First-principles data

gaseous ReOF4 (name: tetrafluorooxorhenium) was studied in ωB97M-V//ωB97X-D3(BJ), where its Re 5d share of the orbital emptied by vertical ionization equals 63 %, its F 2p share of the orbital emptied by vertical ionization equals 33 % and its root-mean-square radius of the orbital emptied by vertical ionization equals 1.3 Å.